formula, space group, system, theory, remark, result
SnZn4Se2Te3, R3m, -, PBEsol, -, electronic density of states near the Fermi level (within about 0.2 eV) 0.162 states/eV per atom
HfMoB4, Immm, -, PBEsol, -, electronic density of states near the Fermi level (within about 0.2 eV) 0.266 states/eV per atom; Hill-averaged shear modulus G_H 225.9 GPa; aggregate Young's modulus Y (VRH) 537.8 GPa; unscreened plasma energy averaged over polarisation directions 6.361 eV; direction-averaged resistivity scaling figure of merit (ρ_0λ) 9.284 10⁻¹⁶ Ω m²; VRH Poisson's ratio 0.190
B19 nickel titanium, -, -, LAK, -, electronic density of states near the Fermi level (within about 0.2 eV) 0.838 states/eV per atom; average electron speed at the Fermi level 2.882 10⁵ m/s
SrAgSi3, I4mm, "(110)-plane biaxial strain: +2.4%, cell clamped out of plane", PBEsol+D3(BJ), -, electronic density of states near the Fermi level (within about 0.2 eV) 0.232 states/eV per atom; strain-induced change in total energy 12.50 meV atom⁻¹; average of the two in-plane principal stresses (tension taken as positive) 4.311 GPa
Co2FeGa, P4/mmm, in the Co2FeAl lattice, r²SCAN+rVV10, -, electronic density of states near the Fermi level (within about 0.2 eV) 0.387 states/eV per atom; average electron speed at the Fermi level 4.027 10⁵ m/s; electron spin polarization in an energy window around E_F 2.11 %; maximum local spin moment 2.942 μ_B
Pd3In, Pm-3m, +0.8% axial strain in the [110] direction, HSEsol, -, "electronic density of states near the Fermi level (within about 0.2 eV) 0.504 states/eV per atom; average electron speed at the Fermi level 5.195 10⁵ m/s; strain-induced change in total energy 0.377 meV atom⁻¹; uniaxial stress (+ tensile, − compressive) 0.666 GPa"
ordered Ti0.2Hf0.8, R-3m, -, r²SCAN, -, electronic density of states near the Fermi level (within about 0.2 eV) 0.863 states/eV per atom; electron spin polarization in an energy window around E_F -5.32 %; maximum local spin moment 1.713 μ_B
Hf2TlN, P63/mmc, -, r²SCAN+SOC, -, electronic density of states near the Fermi level (within about 0.2 eV) 0.370 states/eV per atom
Au2HgGeTe4, I-42m, "+1% [100] uniaxial strain, lateral dimensions fixed", OFR2, -, electronic density of states near the Fermi level (within about 0.2 eV) 0.140 states/eV per atom
LuTiAl6, P4/mmm, -, SCAN, -, electronic density of states near the Fermi level (within about 0.2 eV) 0.335 states/eV per atom
ordered Ba0.5Sr1.5Zn, P4mm, -1% axial strain in the [001] direction, r²SCAN, -, "electronic density of states near the Fermi level (within about 0.2 eV) 0.832 states/eV per atom; strain-induced change in total energy 0.352 meV atom⁻¹; uniaxial stress (+ tensile, − compressive) -0.317 GPa"
Ga3AlN3As, Pm, "(001) biaxial strain, ε = +1.2%", PBEsol, -, electronic density of states near the Fermi level (within about 0.2 eV) 0.057 states/eV per atom; strain-induced change in total energy 3.153 meV atom⁻¹; average of the two in-plane principal stresses (tension taken as positive) 3.082 GPa
VMo2, I4/mmm, -, PBEsol, -, electronic density of states near the Fermi level (within about 0.2 eV) 0.523 states/eV per atom; average electron speed at the Fermi level 6.930 10⁵ m/s; Hill-averaged shear modulus G_H 105.9 GPa; aggregate Young's modulus Y (VRH) 279.0 GPa; C11 456.3 GPa; C12 150.8 GPa
Ti3Ir2Pt, P4/mmm, -, HISS+SOC, -, electronic density of states near the Fermi level (within about 0.2 eV) 0.520 states/eV per atom
NiRh2Zn3, P4/mmm, -, PBEsol, -, electronic density of states near the Fermi level (within about 0.2 eV) 0.496 states/eV per atom; Hill-averaged shear modulus G_H 78.68 GPa; aggregate Young's modulus Y (VRH) 207.4 GPa; C11 244.3 GPa; C12 163.4 GPa; C13 159.5 GPa
Ga4N2PAs, Pm, -, SG4, -, electronic density of states near the Fermi level (within about 0.2 eV) 0.112 states/eV per atom
Cu5Ag, P-6m2, -, vdW-DF, doubtful, electronic density of states near the Fermi level (within about 0.2 eV) 0.315 states/eV per atom
TiZn5Sb, P4/mmm, -, LAK, -, electronic density of states near the Fermi level (within about 0.2 eV) 0.526 states/eV per atom
BaPdGe3, I4mm, "-3% [110] uniaxial strain, lateral dimensions fixed", optB88-vdW, -, "electronic density of states near the Fermi level (within about 0.2 eV) 0.400 states/eV per atom; strain-induced change in total energy 7.080 meV atom⁻¹; uniaxial stress (+ tensile, − compressive) -3.601 GPa"
TiGaSi, Cmcm, at 12 GPa, LDA, -, electronic density of states near the Fermi level (within about 0.2 eV) 0.463 states/eV per atom
TiCu2Zn, Fm-3m, -, LDA, -, electronic density of states near the Fermi level (within about 0.2 eV) 0.392 states/eV per atom; average electron speed at the Fermi level 4.531 10⁵ m/s; Hill-averaged shear modulus G_H 62.51 GPa; aggregate Young's modulus Y (VRH) 166.7 GPa; C11 199.1 GPa; C12 150.0 GPa
NbIrZn, P-6m2, -, LDA, -, electronic density of states near the Fermi level (within about 0.2 eV) 0.653 states/eV per atom; average electron speed at the Fermi level 4.527 10⁵ m/s
IrSi2, I4/mcm, -, HSE06, -, electronic density of states near the Fermi level (within about 0.2 eV) 0.243 states/eV per atom; Hill-averaged shear modulus G_H 94.32 GPa; aggregate Young's modulus Y (VRH) 248.5 GPa; C11 417.6 GPa; C12 142.2 GPa; C13 114.0 GPa
cubic perovskite BaFeO3, -, "(111) biaxial strain, ε = +2.4%", HISS, -, electronic density of states near the Fermi level (within about 0.2 eV) 0.092 states/eV per atom; electron spin polarization in an energy window around E_F 100 %; maximum local spin moment 3.908 μ_B; strain-induced change in total energy 15.60 meV atom⁻¹; average of the two in-plane principal stresses (tension taken as positive) 8.135 GPa
SmIrPt, Imma, on the lattice of LaIrPt, r²SCAN+SOC, -, electronic density of states near the Fermi level (within about 0.2 eV) 1.305 states/eV per atom; maximum local spin moment 5.259 μ_B; largest orbital moment magnitude on any atom 0.631 μ_B
YCuZnAl2, I4mm, -, N12, -, electronic density of states near the Fermi level (within about 0.2 eV) 0.412 states/eV per atom
Co2AlSi, Fm-3m, "+1.6% biaxial strain in the (110) plane, other dimensions held", PBEsol, -, electronic density of states near the Fermi level (within about 0.2 eV) 0.362 states/eV per atom; average electron speed at the Fermi level 4.967 10⁵ m/s; electron spin polarization in an energy window around E_F 40.27 %; maximum local spin moment 0.609 μ_B; strain-induced change in total energy 8.444 meV atom⁻¹; average of the two in-plane principal stresses (tension taken as positive) 7.588 GPa
Ge3C, R-3m, -, HSE06, -, electronic density of states near the Fermi level (within about 0.2 eV) 0.060 states/eV per atom
TiTa2Nb3C3, R3, -, r²SCAN+SOC, -, electronic density of states near the Fermi level (within about 0.2 eV) 0.528 states/eV per atom
MoIr3, P63/mmc, -, LDA (VWN), doubtful, electronic density of states near the Fermi level (within about 0.2 eV) 0.665 states/eV per atom
CdAlB4, Immm, on the lattice of MgAlB4, r²SCAN+D3(BJ), -, electronic density of states near the Fermi level (within about 0.2 eV) 0.121 states/eV per atom
TiNi2Al3, P4/mmm, in the CoNi2Al3 lattice, LDA, -, electronic density of states near the Fermi level (within about 0.2 eV) 0.459 states/eV per atom